Within HSE06 hybrid DFT, Hf₃TiIn (Imm2) (uniaxially strained by +2% along [100]) is found to have a calculated band gap of 0.0 eV.
Within HSE06 hybrid DFT, Sc₃RhAl₃Sn₂ (P6̄2m) is found to have a density of states within about 0.2 eV of the Fermi level of 0.250 states/eV per atom.
Within r2SCAN+rVV10, Ca₃AlGa₂Si₂TaO₁₄ (C2) (remark: doubtful: it includes the strain energy of another functional's geometry) is found to have a formation energy of -3.1 eV per atom.
WSSe (P-6m2) (+1.2% shear strain between [1-100] and [0001]) was studied in r2SCAN+D3(BJ), where its lowest optical phonon at the zone centre (negative if imaginary) equals 23.85 cm⁻¹.
CuTe₂S (Cm) (lattice parameters set to AgTe₂S values) was studied in rVV10, where its density of states within about 0.2 eV of the Fermi level equals 0.436 states/eV per atom and its mean Fermi velocity equals 4.316 10⁵ m/s.
SrCu₂Cd (R3̄m) was studied in HSE06 hybrid DFT (remark: doubtful: it includes the strain energy of another functional's geometry), where its formation energy equals -0.1 eV per atom.
PbMnF₆ (R3̄) (lattice parameters set to PbReF₆ values) was studied in HSE06 hybrid DFT (remark: doubtful), where its largest spin moment on one atom equals 2.693 μB.
Ti5Pb (Cmmm) was studied in MACE-MPA-0 (machine-learned potential), where its formation energy equals 0.0 eV per atom.